Simulation summary

crystal, method, nearest surface Cu distance from adsorbate N [angstrom], N–N bond length in the adsorbate [angstrom], length of the N–H bond in the adsorbed state [angstrom]
NHN adsorbed on Cu(111), rev-vdW-DF2, 1.93, 1.23, 1.05